Computed values

Within GGA-PBEsol, Pb_Ni in ilmenite-type nickel(II) titanate (1 in 8) (remark: not the ground state) is found to have a net magnetic moment of the simulation cell (spin only) of 14 μB and a max. atomic spin moment m_s of 1.521 μB.